Simulation summary

2H-MoS2 (P63/mmc), Gd on Mo's site by r²SCAN+rVV10 with HSE06 band edges (remark: not converged with the cell's size; the carriers may be the host's own; such peaks were too low in GaN; this method missed its lab check on levels) -> Eem (radiative e⁻ capture, initial charge 0) 1.27 eV
fluorite CeO2, W interstitial (W_i) by r²SCAN with HSE06 band edges (remark: a lower state may be missing; an unsure finite-size correction; a charge may not be stable; such peaks were too low in GaN) -> luminescence band maximum for radiative capture of a hole by the defect with charge +3 1.45 eV
B-Ta2O5, Si on the O site (Si_O), Wyckoff position 4e, coordinated by 2 Ta at 1.91 Å on average by r²SCAN with HSE06 band edges (remark: an unsure finite-size correction; such peaks were too low in GaN) -> luminescence band maximum for radiative capture of a hole by the defect with charge +4 1.84 eV
2H-WS2 (P63/mmc), Ge on W's site by r²SCAN+rVV10 with HSE06 band edges (remark: such peaks were too low in GaN) -> luminescence band maximum for radiative capture of a hole by the defect with charge -2 0.89 eV
ZrHfO4 (#65), Al on the Hf site (Al_Hf) by r²SCAN with HSE06 band edges + a polaron self-interaction correction (remark: such peaks were too low in GaN; this method missed its lab check on levels) -> Eem (radiative e⁻ capture, initial charge 0) 3.00 eV
zinc-blende ZnSe, Si on the Se site (Si_Se) by r²SCAN with HSE06 band edges (remark: may be too deep; a charge may not be stable; such peaks were too low in GaN) -> Eem (radiative e⁻ capture, initial charge +1) 1.21 eV
α-AlF3, N on the F site (N_F) by r²SCAN with HSE06 band edges (remark: such peaks were too low in GaN) -> luminescence band maximum for radiative capture of a hole by the defect with charge -1 5.21 eV
YAG (Y3Al5O12) (Ia-3d), interstitial Mo by r²SCAN with HSE06 band edges (remark: a lower state may be missing; an unsure finite-size correction; such peaks were too low in GaN) -> Eem (radiative e⁻ capture, initial charge +4) 2.44 eV